{"formula": "CFO* dissociation to CF* + O* at the (100) surface of rhodium", "xc": "harmonic transition-state theory on RPBE//rev-vdW-DF2", "log10 k_fwd (s⁻¹) at 200 °C": 1.6, "log10 k_fwd (s⁻¹) at 300 °C": 3.6, "log10 k_fwd (s⁻¹) at 400 °C": 5.0, "300 °C reverse rate constant per site at unit coverages, log10(k/s⁻¹)": 2.8}
{"formula": "monolayer AlGaSe3 in the α-In2Se3 structure with atomic sequence Se–Al–Se–Ga–Se from bottom to top", "case": "uniform polarization switching, lattice not relaxed along the path, polar form with fourfold metal below", "xc": "r²SCAN+rVV10", "remark": "not checked against measurements", "polarization switching barrier starting from the polar form [meV per 5-atom cell]": 8.23, "polarization switching barrier from the reversed state back to the polar state [meV per 5-atom cell]": 338.93}
{"formula": "transition state for diffusion of N into the Al-terminated θ-CuAl2(001) surface", "case": "N adlayer at 9.6 atoms nm⁻², 7 per cell, its weakest-bound atom between the most stable site no deeper than 2.15 Å and the most stable site 2.15–5 Å deep, other adatoms left on the surface", "xc": "rev-vdW-DF2", "remark": "the layer reconstructs the surface, and other reconstructions may be lower; a whole plane shifted sideways, so it may depend on the slab's size; the saddle leads to a state with another adatom moved", "height h of N above the top atoms of the bare surface [Å]": -0.78, "minimum N–Al interatomic distance [Å]": 1.83, "minimum N–Cu interatomic distance [Å]": 2.25, "shortest distance from this nitrogen atom to another nitrogen atom of the layer [Å]": 2.71, "N Bader charge [e]": -2.11}
{"formula": "freestanding (110)-oriented rutile TiO2 (P42/mnm) film 6 cation layers thick", "case": "2×1 supercell, non-passivated, 1 Sr_Ti and 1 V_O in each 38 Å² cell, dopants placed in the outermost cation layer", "xc": "r²SCAN on r²SCAN+rVV10 geometries", "remark": "not checked against measurements", "solution energy (taking up rock-salt SrO and giving off rutile TiO2) [eV per Sr]": -0.482, "ΔE_vac(doped) − ΔE_vac(undoped) with ΔE_vac taken as dopant-side face minus far face [eV]": -1.15}
{"formula": "amorphous In-Ga-Zn oxide (In:Ga:Zn = 10:1:1)", "case": "O atom (of a hydroxyl; neighbours In at 2.13 Å (which has 5 O), In at 2.16 Å (6 O); H at 0.986 Å; 0.99 Å from the defect) at interstitial H (charge -1; as a hydroxyl; nearest metals In at 2.4 Å, In at 2.5 Å, In at 2.7 Å, In at 2.9 Å and Ga at 3.2 Å)", "xc": "r2SCAN", "remark": "such values missed their lab check; a learned potential made the glass; it may ionize in a larger cell; metals trap two of the electrons, and in HSE06 such forms are almost never as stable as charge +1; includes a lasting rearrangement of the glass", "nuclear quadrupole coupling constant C_Q of ¹⁷O [MHz]": -4.18, "EFG asymmetry parameter η": 0.65}
{"formula": "AlN", "case": "substitutional Zr on the Al site adjacent to a N monovacancy, charge +1, spin 1/2, about Cs symmetry, nucleus: Al with 3 N at 1.86 to 1.90 Å, 2.91 Å from the atom with the most spin", "xc": "r²SCAN on HSE06 geometries", "remark": "the isotropic part lacks core polarization", "²⁷Al isotropic hyperfine coupling constant [MHz]": 129, "b(²⁷Al) = (A_∥ − A_iso)/2 [MHz]": 15.2}
{"formula": "rutile GeO2", "sg": "P42/mnm, No. 136", "case": "substitutional Ca on the Ge site", "xc": "DD-RSH-CAM", "FWHM at room temperature of the luminescence from electron capture by a centre of charge -1 [eV]": 0.79}
{"formula": "bare Ge(100) p(2×2) surface with tilted dimers", "case": "C atom (bonded to H and 2 C; C-C 1.38 to 1.48 Å) of intact adsorbed Pt(MeCp)Me3, adsorption density 0.78 nm⁻²", "xc": "r²SCAN ΔSCF on r²SCAN+rVV10 geometries", "remark": "not checked against measurements; partly dissociated, with a bond stretched by over 18%; at best metastable, as a reacted form is lower; less sure, as electrons probably drifted into a level that the hole pulls down", "core-level C 1s binding-energy shift (relative to C bonded to H, 2 C and Pt in gaseous Pt(MeCp)Me3, 1.41, 1.43 and 2.33 Å from its heavy neighbours) [eV]": -1.03, "final-state (screening) part of the C 1s shift (relative to C bonded to H, 2 C and Pt in gaseous Pt(MeCp)Me3, 1.41, 1.43 and 2.33 Å from its heavy neighbours) [eV]": -1.97}
{"formula": "the first transition state in the aqueous cleavage of the Sn-O bond of Sn(OH)F2-OSn(OH)3 (a cluster model of SnO2) by HCl", "case": "3 further explicit waters, etchant at 1 mol/L, its parts already together, a path on which the metal first binds the new group; at this point: Sn-Cl forms", "xc": "ωB97M-V/SMD//B3LYP-D4", "Wiberg bond index of the Sn–O bond to the leaving group": 0.40, "net atomic charge of the tin centre from intrinsic atomic orbitals [e]": 2.05, "IAO charge q(O) of the leaving atom [e]": -0.85, "WBI(Sn–Cl, forming)": 0.13}
{"formula": "the gas-phase dissociation CrO2(OH)(OtBu)⁻ → CrO2(OtBu) + OH⁻", "xc": "ωB97M-V//ωB97X-D3(BJ)", "remark": "not checked against measurements; the double hybrid and the other functionals disagree", "dissociation energy D_0 [eV]": 4.42}
{"formula": "transition state in the aqueous cleavage of the Si-C bond of Si(OSiH3)2(OH)-CH3 (a cluster model of a low-k organosilicate) by F⁻ with NH4⁺", "case": "3 further explicit waters, etchant at 1 mol/L, its parts already together, direct path with no adduct; at this point: Si-F forms, Si-C breaks and H transfer", "xc": "B3LYP-D4/C-PCM", "Si–C(leaving group) distance [Å]": 2.229, "imaginary frequency (absolute value) [cm⁻¹]": 1393, "internuclear distance of the nascent Si–F bond [Å]": 1.766, "angle θ between the incipient bond and the bond to the leaving group (LG) [degrees]": 177}
{"formula": "amorphous In-Ga oxide (In:Ga = 2:1)", "case": "O atom (neighbours In at 2.02 Å (which has 5 O), In at 2.05 Å (5 O), In at 2.19 Å (6 O); 2.14 Å from the defect) at an O vacancy (charge +2; the missing O was bonded to 4 In; nearest metals In at 2.3 Å, In at 2.3 Å, In at 2.5 Å, In at 2.7 Å and Ga at 3.8 Å)", "xc": "r2SCAN", "remark": "such values missed their lab check; a learned potential made the glass", "nuclear quadrupole coupling constant C_Q of ¹⁷O [MHz]": 6.10, "EFG asymmetry parameter η": 0.55}
{"formula": "C", "sg": "Fd-3m, No. 227", "case": "substitutional N impurity, net magnetization 0 μB (q = +1), 1 μB (q = 0)", "xc": "r2SCAN", "remark": "the carrier changes its orbital on the way; such barriers missed their lab check, and real ones can be far lower", "Marcus activation energy for electron capture by the defect in charge state +1 [eV]": 0.03, "Marcus barrier for hole capture in charge state 0 [eV]": 0.58}
{"formula": "amorphous oxide with a metal composition of In:Ga:Zn = 1:3:2", "case": "In atom (bonded to 6 O; 3.78 Å from the defect) at an O vacancy holding one H (charge +1; as H on metal; the missing O was bonded to 2 Ga and 2 Zn; nearest metals Zn at 1.7 Å, Ga at 1.9 Å, Ga at 2.3 Å, Zn at 2.4 Å and Ga at 3.4 Å)", "xc": "r2SCAN", "remark": "such values missed their lab check, which had only other elements; a learned potential made the glass", "quadrupole coupling constant C_Q of ¹¹⁵In [MHz]": -230, "EFG asymmetry parameter η": 0.53}
{"formula": "OH-terminated α-cristobalite SiO2(101) with 4.9 OH nm⁻² as single silanols", "case": "reaction O-Si(OEt)3* + H2 → O-SiH(OEt)2* + EtOH (co-reactant's ligand exchange; following O-H* + Si(OEt)4 → O-Si(OEt)3* + EtOH; the grafted Si is bonded to one O of the surface), cell area 1.63 nm²", "xc": "transition-state theory on HSE06-D3(BJ)//r²SCAN+rVV10 with a CCSD(T) cluster correction", "remark": "r2SCAN+rVV10 missed its lab check on barriers", "common logarithm of the reaction rate in s⁻¹ per open site under 1 Torr of reactant gas at 100 °C": -27.4, "common logarithm of the reaction rate in s⁻¹ per open site under 1 Torr of reactant gas at 200 °C": -20.8, "common logarithm of the reaction rate in s⁻¹ per open site under 1 Torr of reactant gas at 300 °C": -16.5, "common logarithm of the reaction rate in s⁻¹ per open site under 1 Torr of reactant gas at 400 °C": -13.4}
{"formula": "cyclo[C(CH3)(SiCl2)CHCHCHCH](ads) → cyclo[C(CH3)(SiCl)CHCHCHCH](ads) + Cl(ads) on Si-terminated HfSi(210) (axis convention b < c < a)", "xc": "harmonic transition-state theory on r²SCAN+rVV10//rev-vdW-DF2", "remark": "the same calculation in rev-vdW-DF2 missed its lab check on barriers", "log10 k_fwd (s⁻¹) at 200 °C": 12.7, "log10 k_fwd (s⁻¹) at 300 °C": 13.0, "log10 k_fwd (s⁻¹) at 400 °C": 13.1, "300 °C reverse rate constant per site at unit coverages, log10(k/s⁻¹)": 7.1}
{"formula": "3C-SiC", "sg": "F-43m, No. 216", "case": "substitutional Fe on the Si site, net magnetization 4 μB (q = 0), 5 μB (q = -1)", "xc": "r2SCAN", "remark": "such barriers missed their lab check, and real ones can be far lower", "classical e⁻ capture barrier (CCD curve crossing, q_initial = 0) [eV]": 0.18, "Marcus activation energy for electron capture by the defect in charge state 0 [eV]": 0.25, "Marcus barrier for hole capture in charge state -1 [eV]": 0.37}
{"formula": "bare Ru(0001)", "case": "band of the symmetric Ru-C stretch of CH bonded to two C and Ru (mixed with the skeletal bend at CH bonded to two C and Ru; one mode per cell) at the reacting site before the step C5H5* → C5H4* + H* (earlier: Cp is adsorbed alone), 1.0 nm² cell", "xc": "PBEsol", "remark": "such values missed their lab check in r2SCAN+rVV10", "harmonic frequency [cm⁻¹]": 328}
{"formula": "splitting of CH2CO* into CH2* + CO* on the mixed aluminum/ruthenium-terminated RuAl(110) surface", "xc": "harmonic transition-state theory on r²SCAN+rVV10//rev-vdW-DF2", "remark": "the same calculation in rev-vdW-DF2 missed its lab check on barriers; the saddle is mainly another motion than the bond's breaking; the slab's lower magnetic state isn't used", "log10 k_fwd (s⁻¹) at 200 °C": 6.0, "log10 k_fwd (s⁻¹) at 300 °C": 7.3, "log10 k_fwd (s⁻¹) at 400 °C": 8.2, "300 °C reverse rate constant per site at unit coverages, log10(k/s⁻¹)": -0.6, "reactive sticking coefficient at 300 °C (log10)": 0.0}
{"formula": "Si", "case": "substitutional Ag impurity adjacent to an interstitial H atom, charge 0, spin 1, about C3v symmetry, nucleus: Si with 4 Si at 2.33 to 2.36 Å, 2.33 Å from the atom with the most spin, mean of 6 alike", "xc": "PBEsol on HSE06 geometries", "remark": "not fully relaxed", "Voronoi spin population of the atom [electrons]": 0.034}
{"formula": "MoP", "sg": "P-6m2", "case": "interstitial Ti", "xc": "PBEsol on r²SCAN geometries", "remark": "not checked against measurements", "solution energy of Ti relative to bulk Ti [eV]": 5.54}
{"formula": "amorphous InZnO_x (In/Zn = 2/1)", "case": "In atom (bonded to 4 O; to 5 O without the defect; 2.37 Å from the defect) at an O vacancy (charge +2; the missing O was bonded to 4 In and 1 Zn; nearest metals Zn at 2.3 Å, In at 2.4 Å, In at 2.4 Å, In at 2.5 Å and In at 2.8 Å)", "xc": "r2SCAN", "remark": "not checked against measurements; a learned potential made the glass; includes a lasting rearrangement of the glass; without the cell's charged background, about 0.2 eV higher per unit of positive charge; with the core hole its sign may differ", "In 1s binding energy shift in the initial-state approximation, relative to the In mean in the pristine film [eV]": 0.27, "initial-state In 1s core-level shift (CLS) from the same atom's binding energy in the pristine structure [eV]": 0.16}
{"formula": "the reaction SiH2I2* → SiHI2* + H* on Si-terminated tetragonal WSi2(112) precovered with 8.0 Cl per nm²", "case": "1.24 nm² cell", "xc": "harmonic transition-state theory on RPBE//rev-vdW-DF2", "remark": "the layer has a lower arrangement that the search missed; the surface itself rearranges; counts from the reactant's rearranged layer; the top may be too high, as its layer is in a higher form than the reactant's; may include a further rebuilding of the surface; no saddle was found on the path", "log10 of the reactive uptake coefficient at 300 °C, excluding site blocking by the layer": -23.9}
{"formula": "interstitial F at the metastable form of the coincidence interface of Al3Sc(111) with N-terminated wurtzite AlN(000-1)", "case": "one solute per 1.16 nm² of interface, lattice-matched at 4:13 surface cells with a 13.9° twist, mismatch strain of 3.2% and 3.2% taken up by AlN", "xc": "RPBE", "remark": "the same calculation in r2SCAN missed its lab check; an idealized interface, with no sites tried inside the AlN; the clean interface may be only metastable; the conductor would break within itself first; the fracture surfaces are metastable; includes a transfer of charge that parted faces wouldn't have", "free-surface minus interface segregation energy per solute atom (Rice-Wang, negative = embrittling), with the solute on the AlN fracture surface [eV]": 1.39}
{"formula": "layered hexagonal polymorph of AlN (kept unbuckled) containing 4.17% silicon in its cation sublattice and 4.17% carbon in its anion sublattice", "case": "zero stress, one Al46Si2C2N46 special quasirandom structure (SQS)", "xc": "HSE06 on r²SCAN+rVV10 geometries", "remark": "not checked against measurements", "VBM position with the wurtzite VBM as zero, anion-aligned [eV]": 0.87, "CBM relative to wurtzite CBM (aligned at the anions) [eV]": 0.29}
{"formula": "amorphous Si2N2O with NH2, OH and NH surface densities of 1.7, 3.4 and 3.4 nm⁻², respectively", "case": "etch step (*N)(*O)2SiF + HF(g) + H2O(g) → (*O)2SiF2 + *NH + H2O(g) (HF breaking the Si-N back bond, with H2O as the proton's relay), at the reacting Si, whose initial neighbours F, O, O and N sit at 1.59, 1.62, 1.62 and 1.70 Å, with cleavage of the 1.70 Å bond, lateral cell area 1.18 nm²", "xc": "HSE06-D3(BJ)//r²SCAN+rVV10", "remark": "one patch of a glass that a learned potential made; one site of one small amorphous model; the surface is metastable, as it has a lower form", "calculated band gap of the thin slab before the reaction step, including surface states [eV]": 5.28, "highest occupied level of the slab relative to the vacuum level before reaction [eV]": -6.67, "slab LUMO energy vs. vacuum before the reaction step [eV]": -1.39}
{"formula": "hydroxylated α-Al2O3(0001), with 15.3 bridging OH per nm²", "case": "reaction O-H* + As(NMe2)3 → O-As(NMe2)2* + HNMe2 (first ligand exchange), cell area 1.37 nm²", "xc": "r²SCAN+rVV10", "remark": "this method missed its lab check on barriers", "energy barrier relative to the adsorbed reactants [eV]": 1.16, "energy of the activated complex with the isolated reactants taken as zero [eV]": 0.41, "activation barrier for the reverse reaction, starting from the adsorbed products [eV]": 0.02}
{"formula": "the gas-phase ligand exchange Si(CH3)2(OCH3)2 + Al(CH3)3 → Si(CH3)3(OCH3) + Al(CH3O)(CH3)2", "xc": "PW6B95-D3(BJ)//ωB97X-D3(BJ)", "remark": "not checked against measurements", "ΔH_rxn at 298 K [kJ mol⁻¹]": -27.0}
{"formula": "reaction SiH3N(CH3)2* → N(CH3)2* + SiH3* on Si-terminated C54-TiSi2(111) precovered with 17.6 Ti per nm²", "case": "supercell area of 1.36 nm²", "xc": "optB88-vdW//rev-vdW-DF2", "remark": "the same calculation in rev-vdW-DF2 missed its lab check on clean surfaces' barriers; the program warned about an electronic state; an adsorbed state may be short-lived; it may split as it lands", "E_a from the adsorbed reactant [eV]": 0.18}
{"formula": "Wulff shape of monoclinic (P21/c) HfO2", "case": "with water at a chemical potential of -1.0 eV from a free molecule's energy at 0 K, built from the faces (-101), (-111), (001), (010), (011), (100), (101), (110), (111)", "xc": "r²SCAN+rVV10", "remark": "not checked against measurements", "area share of the (101) faces [%]": 2}
{"formula": "rhombohedral YOF", "sg": "R-3m", "case": "Se on O's site", "xc": "DD-RSH-CAM", "remark": "a charge may not be stable; the carriers may be the host's own", "zero-phonon line for hole capture in charge state -1 [eV]": 7.22, "lattice reorganization energy λ (h⁺ capture, initial q = -1) [eV]": 1.24, "average phonon energy ⟨ħω⟩ for hole trapping at a defect of charge -1 [meV]": 59, "lower bound to the Huang-Rhys S factor for hole capture at a centre in charge state -1": 21.1, "classical nonradiative hole-trapping barrier (defect charge -1 before capture) [eV]": 7.19, "emission peak energy for radiative hole capture in charge state -1 [eV]": 5.98}
{"formula": "gas-phase protolysis Ti(N(CH3)2)3Cp + N2H4 → Ti(N(CH3)2)3(NH2NH) + CpH", "xc": "ωB97X-D3(BJ)", "r(Ti–N) for the bond formed in the first product [Å]": 1.92, "Mayer's bond order for the new titanium-nitrogen bond in the first-listed product": 1.14, "first product's Hirshfeld charge on titanium [e]": 0.48, "r(H–C) for the bond formed in the second product [Å]": 1.11, "BO_Mayer(H–C) of the new bond in product 2": 0.92}